Q: What does hybrid DFT (HSE06) give for MgAgInSeS2 (Cm) (remark: doubtful: it includes the strain energy of another functional's geometry)?
A: The E_mix (ref. MgAgInSe3 and MgAgInS3, both Cm) is 11.57 meV atom⁻¹.

Task: estimate the hybrid DFT (HSE06) result for MgAgInSe2S (Cm) (remark: doubtful: it includes the strain energy of another functional's geometry).
Answer: E_mix (ref. MgAgInSe3 and MgAgInS3, both Cm) 12.4 meV atom⁻¹